{"compound": "Ag1 Rh2 Y3", "space_group": "P4/mmm", "method": "WC", "computed energy gap [eV]": 0.00}
{"compound": "hafnium germanate (HfGeO4)", "space_group": "Pmmm", "method": "DSH", "computed energy gap [eV]": 4.18}
{"compound": "Be1 Cd2 Te3", "space_group": "P3m1", "method": "HSE06", "computed energy gap [eV]": 1.90}
{"compound": "C4 Hf1 Nb1 Ta2", "space_group": "P2/m", "method": "rSCAN", "computed energy gap [eV]": 0.00}
{"compound": "H6 Os1 Th1", "space_group": "R-3m", "method": "HSE06", "computed energy gap [eV]": 3.21}
{"compound": "Mg2 S1 Te1", "space_group": "P3m1", "system": "1 GPa", "method": "LDA", "computed energy gap [eV]": 1.52}
{"compound": "Ag2 Co3 Ni3", "space_group": "P3m1", "method": "r2SCAN+rVV10", "computed energy gap [eV]": 0.00}
{"compound": "zinc-blende magnesium selenide", "system": "(001)-plane biaxial strain: +1.5%", "method": "HSE06", "computed energy gap [eV]": 3.51, "measured": "unstrained MgSe (zinc blende, F-43m): band gap = 4.05 eV (300 K)"}
{"compound": "As1 B4 P1 Sb2", "space_group": "Pmm2", "method": "MS1", "computed energy gap [eV]": 0.64}
{"compound": "nickel metasilicate (NiSiO3)", "space_group": "R-3", "system": "uniaxial strain ∥ [0001]: -0.75%", "method": "HSE06", "computed energy gap [eV]": 5.09}
{"compound": "rhombohedral barium metatitanate", "system": "+1.5% uniaxial deformation along [11-20], cell otherwise fixed", "method": "evGW0@r2SCAN", "computed energy gap [eV]": 4.44, "measured": "unstrained BaTiO3 (perovskite, P4mm): band gap = 3.3 eV (approximate)"}
{"compound": "Cu1 Rh2 V1", "space_group": "Fm-3m", "system": "lattice fixed to that of Rh2CuPb", "method": "PBEsol", "computed energy gap [eV]": 0.00}
{"compound": "wurtzite SiGe", "space_group": "P63mc", "system": "4 GPa", "method": "r2SCANh", "computed energy gap [eV]": 1.02, "measured": "Si0.5Ge0.5 (alloy, amorphous): optical gap = 1.43 eV (film, hydrogenated a-Si,Ge:H, about 50 at.% Ge, magnetron sputtered, Tauc plot)"}
{"compound": "K1 Na1 S1", "space_group": "Pnma", "method": "PBEsol", "computed energy gap [eV]": 1.59}
{"compound": "Cl1 Te1 Tl3", "space_group": "C2/m", "method": "HISS+SOC", "computed energy gap [eV]": 0.75}
{"compound": "HgZnSTe", "space_group": "I212121", "system": "+1.5% uniaxial strain along [001]", "method": "PBEsol", "computed energy gap [eV]": 0.24}